Calculated properties

SnTiCa2O6 in Fm-3m, No. 225 by DFT (r2SCAN) (remark: doubtful) → mh* (harmonic average over directions) 1.119 m_0
In3Al3P5As in Cm by DFT-PBEsol → mh* (harmonic average over directions) 0.290 m_0, G_VRH 36.34 GPa, E_VRH 93.66 GPa, Poisson's ratio from the Hill-averaged bulk and shear moduli 0.289, estimated Vickers hardness (empirical correlation) 5.487 GPa
In3Ga2AlN6 in P3m1 by DFT-PBEsol (remark: doubtful: the gap is so narrow that the bands may be inverted) → mh* (harmonic average over directions) 0.208 m_0
CoLaH6 in R-3m, No. 166 by DFT (LDA) (remark: doubtful) → mh* (harmonic average over directions) 3.019 m_0
HfCs2Cl2I4 in C2/m, No. 12 by hybrid DFT (HSE06) → mh* (harmonic average over directions) 1.500 m_0, largest normal-mode wavenumber at the simulation cell's Brillouin-zone center 289.8 cm^-1
MgPb2S3 in P-3m1, No. 164 by TASK → mh* (harmonic average over directions) 0.268 m_0
CuZn2BS4 in I-4 by DFT (LDA) → mh* (harmonic average over directions) 0.448 m_0, largest normal-mode wavenumber at the simulation cell's Brillouin-zone center 647.4 cm^-1
Au4Ag4Se3S in Cm, No. 8 by DFT (r2SCAN) → mh* (harmonic average over directions) 0.350 m_0, largest normal-mode wavenumber at the simulation cell's Brillouin-zone center 305.9 cm^-1
InLuP2O8 in I-4m2, No. 119 by HLE16 (remark: doubtful) → mh* (harmonic average over directions) 3.533 m_0
AlInTe2 in C2/m, No. 12 by DFT-PBEsol → mh* (harmonic average over directions) 0.534 m_0
GaInAs2O8 in Immm, No. 71 by TASK → mh* (harmonic average over directions) 1.481 m_0
RbLiI2O6 in Pm by DFT (r2SCAN) → mh* (harmonic average over directions) 0.942 m_0